Computed values

| compound | case | theory | remark | result |
|---|---|---|---|---|
| elementary step CH3CH2OH* → CH3CHOH* + H* on CO-covered Mo(110) with 10.7 preadsorbed CO per nm² | periodic surface cell of 1.12 square nanometres | harmonic transition-state theory on optB88-vdW//rev-vdW-DF2 | the same calculation in rev-vdW-DF2 missed its lab check on clean surfaces' barriers | log10 kf(200 °C) in s⁻¹ -0.1; log10 kf(300 °C) in s⁻¹ 2.1; log10 kf(400 °C) in s⁻¹ 3.6; log10 of the reactive sticking probability at 300 °C, assuming no blocking by the layer -12.6 |
| elementary step Rh(hfac)(CO)2* → Rh(hfac)(CO)* + CO* on H-precovered Rh(211) (10.1 H/nm²) | 1.78 nm² cell, hfac: hexafluoroacetylacetonate | harmonic transition-state theory on rev-vdW-DF2 | this method missed its lab check on clean surfaces' barriers; may be too fast, as any rise to the separated fragments isn't counted | log10 kf(200 °C) in s⁻¹ 12.3; log10 kf(300 °C) in s⁻¹ 12.4; log10 kf(400 °C) in s⁻¹ 12.5; log10 of the reactive sticking probability at 300 °C, assuming no blocking by the layer 0.0 |
| the reaction Ru(acac)2(CO)2* + H* → Ru(acac)(CO)2* + Hacac* on Ru(10-15) | Hacac: acetylacetone (enol), acac: acetylacetonate | harmonic transition-state theory on rev-vdW-DF2 | this method missed its lab check on barriers; a lower path, on which other bonds change too, may exist; the barrier may be far too high, as the path may not begin at the reactant's lowest pose; only an estimate, as no saddle converged | log₁₀(k1/s⁻¹), forward step, per site with θ = 1 for each adsorbed reactant, T = 200 °C 7.7; log₁₀(k1/s⁻¹), forward step, per site with θ = 1 for each adsorbed reactant, T = 300 °C 8.9; log₁₀(k1/s⁻¹), forward step, per site with θ = 1 for each adsorbed reactant, T = 400 °C 9.8 |
| elementary step *HCOOH → *COOH + *H on Ir(111) in the presence of 1.9 adsorbed MeCp per nm² | periodic surface cell of 1.61 square nanometres | harmonic transition-state theory on RPBE//rev-vdW-DF2 | the reactant is unbound in this method, so this means little | log10 kf(200 °C) in s⁻¹ 5.9; log10 kf(300 °C) in s⁻¹ 6.9; log10 kf(400 °C) in s⁻¹ 7.6 |